When the surface reaction BH₂OC(CF₃)(CHC(CF₃)(O))(ads) → hfac(ads) + BH₂(ads) on Rh(211) (hfac: hexafluoroacetylacetonate) is calculated with harmonic transition-state theory on optB88-vdW//rev-vdW-DF2 (remark: the same calculation in rev-vdW-DF2 missed its lab check on barriers), the decadic logarithm of the forward rate coefficient in s⁻¹ at 200 °C is -0.3, the decadic logarithm of the forward rate coefficient in s⁻¹ at 300 °C is 2.0, the decadic logarithm of the forward rate coefficient in s⁻¹ at 400 °C is 3.7, the log10 of the reverse rate coefficient in s⁻¹ per surface site at 300 °C, for unit coverages of the reacting species is 3.1 and the log10 of the reaction probability per incident gas molecule at 300 °C is 0.0.

We ran harmonic transition-state theory on r²SCAN+rVV10//rev-vdW-DF2 on the reaction Pt(CH3)3(Cp)* → Pt(CH3)3* + (Cp)* on Si-terminated PtSi(011) (axes b < a < c) (remark: the same calculation in rev-vdW-DF2 missed its lab check on barriers; the path may rise further; only an estimate, as no saddle converged) and found that its decadic logarithm of the forward rate coefficient in s⁻¹ at 200 °C is 6.0, its decadic logarithm of the forward rate coefficient in s⁻¹ at 300 °C is 7.3, its decadic logarithm of the forward rate coefficient in s⁻¹ at 400 °C is 8.2, its log10 of the reverse rate coefficient in s⁻¹ per surface site at 300 °C, for unit coverages of the reacting species is -12.4 and its log10 of the reaction probability per incident gas molecule at 300 °C is -1.7.

When splitting of chemisorbed SiHF₂ into adsorbed SiHF and a fluorine adatom on Si-terminated TaSi₂(10-12) is calculated with harmonic transition-state theory on optB88-vdW//rev-vdW-DF2 (remark: the same calculation in rev-vdW-DF2 missed its lab check on barriers; the surface itself rearranges), the decadic logarithm of the forward rate coefficient in s⁻¹ at 200 °C is 10.2, the decadic logarithm of the forward rate coefficient in s⁻¹ at 300 °C is 10.6, the decadic logarithm of the forward rate coefficient in s⁻¹ at 400 °C is 10.9 and the log10 of the reverse rate coefficient in s⁻¹ per surface site at 300 °C, for unit coverages of the reacting species is 9.8.

When the conversion of adsorbed WO₂Cl₂ and adsorbed SiI₃ into adsorbed WO₂Cl and adsorbed SiClI₃ on Si-terminated tetragonal WSi₂(112) is calculated with harmonic transition-state theory on optB88-vdW//rev-vdW-DF2 (remark: the same calculation in rev-vdW-DF2 missed its lab check on barriers; only an estimate, as no saddle converged; further bonds break past the saddle), the log10 of the forward reaction rate per site in s⁻¹ at unit coverages and 200 °C is -0.3, the log10 of the forward reaction rate per site in s⁻¹ at unit coverages and 300 °C is 1.9 and the log10 of the forward reaction rate per site in s⁻¹ at unit coverages and 400 °C is 3.5.

When the reaction W((CH3)3CN)2* + O* → W(CH3C(CH2)(CH3)N)((CH3)3CN)* + OH* on W(110) is calculated with harmonic transition-state theory on rev-vdW-DF2 (remark: this method missed its lab check on barriers), the log10 of the forward reaction rate per site in s⁻¹ at unit coverages and 200 °C is -2.7, the log10 of the forward reaction rate per site in s⁻¹ at unit coverages and 300 °C is -0.2 and the log10 of the forward reaction rate per site in s⁻¹ at unit coverages and 400 °C is 1.5.

We ran harmonic transition-state theory on rev-vdW-DF2 on the reaction Mo((CH3)3CN)(N(CH3)2)* → Mo((CH3)3CN)* + N(CH3)2* on Mo/N-terminated β-Mo2N(001) (remark: this method missed its lab check on barriers; the program warned about an electronic state) and found that its decadic logarithm of the forward rate coefficient in s⁻¹ at 200 °C is -0.5, its decadic logarithm of the forward rate coefficient in s⁻¹ at 300 °C is 1.8, its decadic logarithm of the forward rate coefficient in s⁻¹ at 400 °C is 3.5 and its log10 of the reverse rate coefficient in s⁻¹ per surface site at 300 °C, for unit coverages of the reacting species is 11.5.

We ran harmonic transition-state theory on r²SCAN+rVV10//rev-vdW-DF2 on cyclo[CH(SiH₃)CHCHCHCH]* → C5H5* + SiH₃* on the Si-terminated (011) surface of MnP-type RhSi (b < a < c) (remark: the same calculation in rev-vdW-DF2 missed its lab check on barriers; a pose with a barely broken bond is lower; it probably has a faster way to split; only an estimate, as no saddle converged) and found that its decadic logarithm of the forward rate coefficient in s⁻¹ at 200 °C is 8.6, its decadic logarithm of the forward rate coefficient in s⁻¹ at 300 °C is 9.5 and its decadic logarithm of the forward rate coefficient in s⁻¹ at 400 °C is 10.1.

When *CH₃CH → *CH₃C + *H on the Al/Ir-terminated IrAl(110) facet is calculated with harmonic transition-state theory on rev-vdW-DF2 (remark: this method missed its lab check on barriers), the decadic logarithm of the forward rate coefficient in s⁻¹ at 200 °C is 8.1, the decadic logarithm of the forward rate coefficient in s⁻¹ at 300 °C is 8.9, the decadic logarithm of the forward rate coefficient in s⁻¹ at 400 °C is 9.6 and the log10 of the reverse rate coefficient in s⁻¹ per surface site at 300 °C, for unit coverages of the reacting species is 2.2.

When the reaction Mo((CH3)3CN)2(N(CH3)2)2* → Mo((CH3)3CN)(N(CH3)2)2* + (CH3)3CN* on Si-terminated tetragonal MoSi2(112) precovered with 15.7 Si per nm² (surface cell area 1.65 nm²) is calculated with harmonic transition-state theory on optB88-vdW//rev-vdW-DF2 (remark: the same calculation in rev-vdW-DF2 missed its lab check on clean surfaces' barriers; the surface itself rearranges; the layer rearranges into a lower form than its reference; the search may have missed a lower arrangement of the layer; the layer is metastable; only an estimate, as no saddle converged; may be too fast, as any rise to the separated fragments isn't counted), the decadic logarithm of the forward rate coefficient in s⁻¹ at 200 °C is -1.4, the decadic logarithm of the forward rate coefficient in s⁻¹ at 300 °C is 0.9, the decadic logarithm of the forward rate coefficient in s⁻¹ at 400 °C is 2.6 and the log10 of the reaction probability per incident gas molecule at 300 °C is 0.0.

We ran harmonic transition-state theory on RPBE//rev-vdW-DF2 on the reaction Al(acac)(CH3)* → Al(acac)* + CH3* on Al-terminated θ-CuAl2(001) (acac: acetylacetonate) and found that its decadic logarithm of the forward rate coefficient in s⁻¹ at 200 °C is 2.1, its decadic logarithm of the forward rate coefficient in s⁻¹ at 300 °C is 4.2 and its decadic logarithm of the forward rate coefficient in s⁻¹ at 400 °C is 5.7.

When the reaction HCO* → CH* + O* on Al/Ni-terminated NiAl(110) is calculated with harmonic transition-state theory on r²SCAN+rVV10//rev-vdW-DF2 (remark: the same calculation in rev-vdW-DF2 missed its lab check on barriers), the decadic logarithm of the forward rate coefficient in s⁻¹ at 200 °C is 6.9, the decadic logarithm of the forward rate coefficient in s⁻¹ at 300 °C is 7.9, the decadic logarithm of the forward rate coefficient in s⁻¹ at 400 °C is 8.6 and the log10 of the reverse rate coefficient in s⁻¹ per surface site at 300 °C, for unit coverages of the reacting species is -1.8.

We ran harmonic transition-state theory on r²SCAN+rVV10//rev-vdW-DF2 on Mo(CO)₂* → Mo(CO)* + CO* on Mo(321) precovered with 10.8 N atoms/nm² (surface cell area 1.11 nm²) (remark: the same calculation in rev-vdW-DF2 missed its lab check on clean surfaces' barriers; the surface itself rearranges; the layer rearranges into a higher form than its reference, and a lower one may exist; the layer has a lower arrangement that the search missed; the search may have missed a lower arrangement of the layer; only an estimate, as no saddle converged) and found that its decadic logarithm of the forward rate coefficient in s⁻¹ at 200 °C is 3.9, its decadic logarithm of the forward rate coefficient in s⁻¹ at 300 °C is 5.4 and its decadic logarithm of the forward rate coefficient in s⁻¹ at 400 °C is 6.4.

We ran harmonic transition-state theory on r²SCAN+rVV10//rev-vdW-DF2 on the reaction Ti(CH3CH(CH2)CH3)(N(CH3)2)2Cl* + H* → Ti(N(CH3)2)2Cl* + CH3CH(CH3)CH3* on Al-terminated γ-TiAl(110) (remark: the same calculation in rev-vdW-DF2 missed its lab check on barriers; the slab's lower magnetic state isn't used) and found that its log10 of the forward reaction rate per site in s⁻¹ at unit coverages and 200 °C is 3.0, its log10 of the forward reaction rate per site in s⁻¹ at unit coverages and 300 °C is 4.8, its log10 of the forward reaction rate per site in s⁻¹ at unit coverages and 400 °C is 6.1 and its log10 of the reverse rate coefficient in s⁻¹ per surface site at 300 °C, for unit coverages of the reacting species is -1.8.

When breakdown of CH₂OH already adsorbed on Si/Ti-terminated Ti₅Si₃(0001) into CH₂* and OH* is calculated with harmonic transition-state theory on optB88-vdW//rev-vdW-DF2 (remark: the same calculation in rev-vdW-DF2 missed its lab check on barriers; the program warned about an electronic state), the decadic logarithm of the forward rate coefficient in s⁻¹ at 200 °C is 12.3, the decadic logarithm of the forward rate coefficient in s⁻¹ at 300 °C is 12.5 and the decadic logarithm of the forward rate coefficient in s⁻¹ at 400 °C is 12.6.

We ran harmonic transition-state theory on optB88-vdW//rev-vdW-DF2 on splitting of chemisorbed CH₂NH₂ into adsorbed CHNH₂ and a hydrogen adatom on Si-terminated NbSi₂(10-12) (remark: the same calculation in rev-vdW-DF2 missed its lab check on barriers; the surface itself rearranges) and found that its decadic logarithm of the forward rate coefficient in s⁻¹ at 200 °C is 2.3, its decadic logarithm of the forward rate coefficient in s⁻¹ at 300 °C is 4.2, its decadic logarithm of the forward rate coefficient in s⁻¹ at 400 °C is 5.5 and its log10 of the reverse rate coefficient in s⁻¹ per surface site at 300 °C, for unit coverages of the reacting species is 5.2.

When *NH₂ + *O → *NH + *OH on Ru(10-15) is calculated with harmonic transition-state theory on r²SCAN+rVV10//rev-vdW-DF2 (remark: the same calculation in rev-vdW-DF2 missed its lab check on barriers), the log10 of the forward reaction rate per site in s⁻¹ at unit coverages and 200 °C is -3.2, the log10 of the forward reaction rate per site in s⁻¹ at unit coverages and 300 °C is -0.5, the log10 of the forward reaction rate per site in s⁻¹ at unit coverages and 400 °C is 1.5 and the log10 of the reverse rate coefficient in s⁻¹ per surface site at 300 °C, for unit coverages of the reacting species is 2.2.

When adsorbed Si₃H₈ + adsorbed Br → adsorbed SiH₃SiH₂SiH₂ + adsorbed HBr on Si-terminated C54-TiSi₂(111) is calculated with harmonic transition-state theory on RPBE//rev-vdW-DF2, the log10 of the forward reaction rate per site in s⁻¹ at unit coverages and 200 °C is 2.2, the log10 of the forward reaction rate per site in s⁻¹ at unit coverages and 300 °C is 4.2, the log10 of the forward reaction rate per site in s⁻¹ at unit coverages and 400 °C is 5.5 and the log10 of the reverse rate coefficient in s⁻¹ per surface site at 300 °C, for unit coverages of the reacting species is 9.4.

When the reaction CNH* → CN* + H* on Si-terminated CoSi2(111) is calculated with harmonic transition-state theory on rev-vdW-DF2 (remark: this method missed its lab check on barriers), the decadic logarithm of the forward rate coefficient in s⁻¹ at 200 °C is 0.5, the decadic logarithm of the forward rate coefficient in s⁻¹ at 300 °C is 2.5, the decadic logarithm of the forward rate coefficient in s⁻¹ at 400 °C is 3.9 and the log10 of the reverse rate coefficient in s⁻¹ per surface site at 300 °C, for unit coverages of the reacting species is 3.3.

When decomposition of adsorbed CHCHC to adsorbed CHC and adsorbed CH on the Ir(211) surface is calculated with harmonic transition-state theory on rev-vdW-DF2 (remark: this method missed its lab check on barriers), the decadic logarithm of the forward rate coefficient in s⁻¹ at 200 °C is -1.1, the decadic logarithm of the forward rate coefficient in s⁻¹ at 300 °C is 1.4, the decadic logarithm of the forward rate coefficient in s⁻¹ at 400 °C is 3.2 and the log10 of the reverse rate coefficient in s⁻¹ per surface site at 300 °C, for unit coverages of the reacting species is -0.8.

We ran harmonic transition-state theory on RPBE//rev-vdW-DF2 on COOH* → CO* + OH* over the Si-terminated (011) facet of IrSi (b < a < c) (remark: the saddle is mainly another motion than the bond's breaking) and found that its decadic logarithm of the forward rate coefficient in s⁻¹ at 200 °C is 3.7, its decadic logarithm of the forward rate coefficient in s⁻¹ at 300 °C is 5.4, its decadic logarithm of the forward rate coefficient in s⁻¹ at 400 °C is 6.7 and its log10 of the reverse rate coefficient in s⁻¹ per surface site at 300 °C, for unit coverages of the reacting species is -4.4.

We ran harmonic transition-state theory on rev-vdW-DF2 on *(CH₃)₂NNH₂ → *CH₃N(CH₃)NH + *H on the N/Ti-terminated TiN(100) facet (remark: this method missed its lab check on barriers) and found that its decadic logarithm of the forward rate coefficient in s⁻¹ at 200 °C is 6.5, its decadic logarithm of the forward rate coefficient in s⁻¹ at 300 °C is 7.5, its decadic logarithm of the forward rate coefficient in s⁻¹ at 400 °C is 8.2, its log10 of the reverse rate coefficient in s⁻¹ per surface site at 300 °C, for unit coverages of the reacting species is 8.1 and its log10 of the reaction probability per incident gas molecule at 300 °C is -0.9.

We ran harmonic transition-state theory on RPBE//rev-vdW-DF2 on *CH₃CH(CH₃)N + *O → *CH₃C(CH₃)N + *OH on Ni(111) and found that its log10 of the forward reaction rate per site in s⁻¹ at unit coverages and 200 °C is 0.8, its log10 of the forward reaction rate per site in s⁻¹ at unit coverages and 300 °C is 3.0, its log10 of the forward reaction rate per site in s⁻¹ at unit coverages and 400 °C is 4.5 and its log10 of the reverse rate coefficient in s⁻¹ per surface site at 300 °C, for unit coverages of the reacting species is 4.1.

We ran harmonic transition-state theory on r²SCAN+rVV10//rev-vdW-DF2 on the reaction CH3NCH* + O* → CH3NC* + OH* on Cu(111) (remark: the same calculation in rev-vdW-DF2 missed its lab check on barriers) and found that its log10 of the forward reaction rate per site in s⁻¹ at unit coverages and 200 °C is 5.9, its log10 of the forward reaction rate per site in s⁻¹ at unit coverages and 300 °C is 7.3, its log10 of the forward reaction rate per site in s⁻¹ at unit coverages and 400 °C is 8.2 and its log10 of the reverse rate coefficient in s⁻¹ per surface site at 300 °C, for unit coverages of the reacting species is 1.5.

When the reaction cyclo[C(CHCH3)CHCHCHCH]* → cyclo[C(CH)CHCHCHCH]* + CH3* on Ni-terminated δ-Ni2Si(100) (axes b < a < c) is calculated with harmonic transition-state theory on r²SCAN+rVV10//rev-vdW-DF2 (remark: the same calculation in rev-vdW-DF2 missed its lab check on barriers), the decadic logarithm of the forward rate coefficient in s⁻¹ at 200 °C is -3.2, the decadic logarithm of the forward rate coefficient in s⁻¹ at 300 °C is -0.3, the decadic logarithm of the forward rate coefficient in s⁻¹ at 400 °C is 1.7, the log10 of the reverse rate coefficient in s⁻¹ per surface site at 300 °C, for unit coverages of the reacting species is 4.3 and the log10 of the reaction probability per incident gas molecule at 300 °C is 0.0.